Compound; Space group; Theory; ΔE_mix vs. Cm Zn4SSe2Te and Cm Cd4SSe2Te [meV per atom]
Zn2Cd2SSe2Te; Cm, no. 8; hybrid DFT (HSE06); 15.55